Calculated properties

[PBE0-D3(BJ)//ωB97X-D3(BJ)] ionizing electron–Si(CF3)4 collision yielding a rearranged Si(CF3)3 cation, neutral CF3 and 2 free electrons in the gas phase (remark: not checked against measurements): 0 K thermochemical threshold energy = 10.01 eV
[transition-state theory on r2SCAN+rVV10] OH-terminated amorphous SiO2 (4.1 OH nm⁻²), reaction O-H* + MoOCl4 → O-MoOCl3* + HCl at a full inhibitor layer of ethanol (bound by EtOH + OH* → C2H5O* + H2O; 3.4 per nm²), less one molecule per cell,, 1.45 nm² supercell, gas pressure 10 Pa (remark: not checked against measurements; an unconfirmed saddle; one patch of a glass that a learned potential made; the separated products may be too high; the slab has a lower form; with estimated vibrations): common logarithm of the net per-site reaction rate in s⁻¹ at 250 °C, competition from other reactions ignored = 0.9, common logarithm of the net per-site reaction rate in s⁻¹ at 400 °C, competition from other reactions ignored = 0.5, common logarithm of the net per-site reaction rate in s⁻¹ at 550 °C, competition from other reactions ignored = 0.2
[RPBE-D3//r2SCAN+rVV10] hexafluorobutadiene adsorbed on Si(100)-(2×1), with one NH2 and one H on each dimer, and every NH2 on the same side of the row, 0.85 intact molecules per nm² (remark: not checked against measurements; at best metastable, as a reacted form is lower in r2SCAN+rVV10): ΔE_ads (negative means binding) = -0.33 eV
[r2SCAN+rVV10] a free-standing (211) film of 2 cation layers cut from antipolar orthorhombic (Pbca) HfO2, indexed on a 10.0 × 5.2 × 5.0 Å cell, bare (remark: not checked against measurements): surface stress along the 7.25 Å cell edge (tensile positive) = 4.07 N/m, τ⊥ (surface stress normal to the 7.25 Å cell edge, tension positive) = 3.88 N/m, absolute shear surface stress along the 7.25 Å lattice vector = 0.24 N/m
[r2SCAN meta-GGA] a-In–Ga–Zn–O with cation ratio In:Ga:Zn = 1:1:2, O atom (bonded to 1 In, 1 Ga and 1 Zn; 2.68 Å from the defect) at an O vacancy holding one H (charge -1; as H on metal; the missing O was bonded to 1 Ga and 2 Zn; nearest metals Zn at 1.6 Å, Zn at 1.9 Å, Ga at 2.0 Å, Zn at 2.9 Å and Ga at 3.3 Å) (remark: not checked against measurements; a learned potential made the glass; it may ionize in a larger cell; metals trap two of the electrons, and in HSE06 such forms are almost never as stable as charge +1; without the cell's charged background, about 0.2 eV higher per unit of positive charge; with the core hole its sign may differ): initial-state ΔBE(O 1s) vs. the O mean in the defect-free film = 0.07 eV, initial-state contribution to the O 1s binding energy shift, referenced to the same atom with no defect present = 0.12 eV
[harmonic transition-state theory on optB88-vdW//rev-vdW-DF2] reaction SiN(CH3)2* → N(CH3)2* + Si* on Si-terminated C49-TiSi2(021) (axes a < c < b) (remark: the same calculation in rev-vdW-DF2 missed its lab check on barriers): 200 °C forward rate constant, log10(k/s⁻¹) = 5.6, 300 °C forward rate constant, log10(k/s⁻¹) = 6.7, 400 °C forward rate constant, log10(k/s⁻¹) = 7.4, log10 of the reverse rate constant in s⁻¹ at 300 °C, per site at unit coverages = 6.7
[a mean-field microkinetic model on optB88-vdW//rev-vdW-DF2 (worse than guessing on published processes)] thermal atomic layer deposition of Mo on Mo(110) using Mo(C6H6)(CO)3 and 1,3-cyclohexadiene, doses: 10 Pa for 2 s then 100 Pa for 10 s, with 5 s purges, chd: 1,3-cyclohexadiene (remark: this model missed its lab check; the model has no sink for the precursor's carbon, so any that stays limits growth; self-limited growth, with solid C favoured): net growth per cycle (GPC) of Mo at 200 °C = 0.19 atoms/nm²
[r2SCAN+rVV10] a single Cu adatom on Cu(111) with Ru in a quarter of its top layer (remark: this method missed its lab check on metal adatoms; the slab's magnetism may be an artefact; the added element's arrangement is assumed): adatom adsorption energy, E_ads = E(slab+atom) − E(slab) − E(atom) = -3.235 eV
[B2GP-PLYP-D3(BJ)//ωB97X-D3(BJ)] gas-phase ion-pair formation e⁻ + Mo(iPrCp)2H → Mo(iPrCp)H⁺ + iPrCp⁻ + e⁻ (remark: not checked against measurements; a ground state's spin is unsure): 0 K thermochemical threshold energy = 9.64 eV
[ωB97M-V//PBE0-D3(BJ)] gas-phase reaction BCl2(NHtBu) → BCl2(NH2) + Me2C=CH2 (remark: not checked against measurements): single-step barrier height in enthalpy at 298 K = 294.7 kJ/mol, Δ‡G (one step, 298 K, 1 bar) = 287 kJ/mol, Δ‡G (one step, 500 K, 1 bar) = 282 kJ/mol, Δ‡G (one step, 700 K, 1 bar) = 278 kJ/mol
[r2SCAN+rVV10] Ag adatom on free-standing O-doped 1H-MoSe2 monolayer (one upper-face Se replaced by O), at the saddle point for penetration through the sheet: z coordinate relative to the sheet's mid-plane = -0.24 Å, q_Bader(Ag) = 0.07 e, m_Hirshfeld(Ag) = 0.03 Bohr magnetons, total spin moment M_tot = 1 Bohr magnetons, shortest Ag–Se interatomic distance = 2.44 Å, shortest Ag–Mo interatomic distance = 2.53 Å
[RPBE at r2SCAN's lattice] 4H-silicon carbide, complex of a N interstitial and a H interstitial, 4H polytype, charge 0, Cs symmetry, local vibrational mode: the 3rd highest of 8, mainly a stretch of C-N: mode frequency (harmonic) = 1273 1/cm
[LAK on r2SCAN geometries] a-In–Ga–Zn–O with cation ratio In:Ga:Zn = 1:3:2, O atom (bonded to 1 Ga and 3 Zn; 3.47 Å from the defect) at interstitial H (charge +1; as a hydroxyl; nearest metals Ga at 2.4 Å, Zn at 2.5 Å, Zn at 2.8 Å, Zn at 2.9 Å and Zn at 2.9 Å) (remark: such values missed their lab check; a learned potential made the glass): C_Q(¹⁷O) = -2.47 MHz
[r2SCAN-D4//ωB97X-D3(BJ)] gas-phase dissociation Al(SiMe3)Cl2 → AlCl2 + SiMe3 (remark: not checked against measurements): bond cleavage energy at 0 K = 2.84 eV
[r2SCAN ΔSCF on HSE06 geometries] Al2SiO5 on GaN(0001), Si atom (bonded to 4 O at 1.56 to 1.69 Å; 4.6 Å into the amorphous Al2SiO5 from the interface at the N face (000-1) of GaN) in a stack (remark: atoms' shifts narrowly missed their lab check; one small model of the interface; the frozen core made Si's shifts 12% too large in test molecules): core-level shift (CLS) of Si 2p from its mean binding energy at interior sites of the amorphous Al2SiO5 = 0.10 eV
[r2SCAN+rVV10 on r2SCAN geometries] extra Ba atom in organosilicate glass (SiCOH), CH2 bridge fraction 25%, cell average, taking the minimum-energy configuration from each cell (remark: not checked against measurements; the glass is a bond-switching model): ε(2+/0) − Ev = 3.26 eV
[r2SCAN+rVV10 + spin-orbit coupling] Cl_Se point defect in 1L Janus MoSSe (2H), free-standing (remark: such values missed their lab check): ε(+/0) − Ev = 0.99 eV, Ec − ε(+/0) = 0.61 eV, position of the +1/0 defect transition level relative to E_vac = -4.83 eV, ε(0/-) − Ev = 1.82 eV, Ec − ε(0/-) = -0.23 eV, position of the 0/-1 defect transition level relative to E_vac = -3.99 eV
[PBE0-D3(BJ)/SMD//B3LYP-D4] the aqueous cleavage of the Si-Si bond of Si(OH)3-SiH3 (a cluster model of silicon) by acid hydrolysis with H3O⁺, 3 further explicit waters, etchant at 1 mol/L, associative path (remark: this method missed its lab check; the change with temperature is unreliable; probably too high, as the hydronium must stay beside the bond): log₁₀(k_TST/s⁻¹) per bond (80 °C, [etchant] = 1 M) = -9.2, log₁₀(k_TST/s⁻¹) per bond (160 °C, [etchant] = 1 M) = -7.0
[r2SCAN meta-GGA] amorphous In-Ga-Zn oxide (In:Ga:Zn = 3:2:1), Ga atom (neighbours O at 1.83 and 1.83 Å; H at 1.76 Å; nearest metal Zn at 2.81 Å; 1.76 Å from the defect) with the most spin in its sphere at an O vacancy holding one H (charge 0; as H on metal; the missing O was bonded to 2 In and 1 Ga; nearest metals Ga at 1.9 Å, In at 2.0 Å, In at 2.3 Å, Ga at 3.3 Å and Zn at 3.4 Å) (remark: a learned potential made the glass; it may ionize in a larger cell; this form is never the stable one in HSE06): s contribution to the local spin moment in the PAW sphere = 0.152 electrons, np↑ − np↓ within the atomic PAW sphere = 0.116 electrons, net spin of d character in the atom's projector augmented-wave sphere = 0.004 electrons
[HSE06 on r2SCAN geometries] low-density a-InGaZnO4 model with ρ = 5.53 g·cm⁻³, O atom (bonded to 2 Ga and 1 Zn at 1.83 to 2.02 Å), melt-quench model no. 3, without defects (remark: such values missed their lab check; a learned potential made the glass): C_Q(¹⁷O) = 3.89 MHz
[r2SCAN+rVV10] the 180° domain wall on (010) in polar orthorhombic (Pca21) ZrO2, with the tetragonal pattern reversed and the polar layers shifted by half a cell (remark: not checked against measurements): theoretical E_gap (of a single domain, on the supercell's k-mesh) = 4.41 eV, theoretical E_gap (with the walls, on the supercell's k-mesh) = 3.91 eV, valence band maximum referenced to the monodomain VBM = 0.37 eV, CBM shift with respect to the single domain = -0.12 eV
[ωB97M-V//ωB97X-D3(BJ)] gaseous Ru(NH3), name: ammineruthenium (remark: the singlet is spin-contaminated, so the true gap may differ much; a ground state's spin is unsure): ΔE_elec(singlet − quintet) = 0.26 eV
[r2SCAN+rVV10] otherwise H-covered GaN(0001)-2×2 with N adatoms, reaction C2H5* → C2H5(g) (desorption of a radical) at a surface N adatom, a neighbouring Ga bears H, 1.05 nm² cell: length of the N-C bond before it breaks = 1.48 Å
[rev-vdW-DF2] Ta(N(CH3)2)4(NH3) adsorbed on N-terminated ε-TaN(10-11) (remark: this method missed its lab check; some starts fell apart, so it may be short-lived): energy of formation from Ta(s), CH4(g), NH3(g) and H2(g) = 3.33 eV